Calculated properties

TiBaO3 (I4/m, #87); r²SCAN; lattice constant a 12.60 Å; lattice constant c 3.847 Å; density 5.073 g/cm³; mean distance to the nearest neighbour 1.977 Å; vs observed: TiBaO3 (P4mm): density = 6.08 g/cm³
ordered GaAs0.75Sb0.25 (R3m, #160), (0001) in-plane biaxial strain of -0.8%; r²SCAN; lattice constant a 4.060 Å; lattice constant c 40.27 Å; density 5.420 g/cm³; mean distance to the nearest neighbour 2.470 Å; shortest distance from As to its first shell of neighbours 2.445 Å; longest distance from As to its first shell of neighbours 2.477 Å
Pb3SnSe4 (Cmmm, #65); GGA-PBE; lattice constant a 8.727 Å; lattice constant b 12.34 Å; lattice constant c 4.360 Å; density 7.473 g/cm³; mean distance to the nearest neighbour 3.067 Å; shortest distance from Se to its first shell of neighbours 3.050 Å
Ga3Sc4BN8 (Pm, #6); GGA-PBE; lattice constant a 5.903 Å; lattice constant b 3.375 Å; lattice constant c 9.964 Å; density 4.282 g/cm³; mean distance to the nearest neighbour 1.902 Å; β of the conventional cell 90.25 °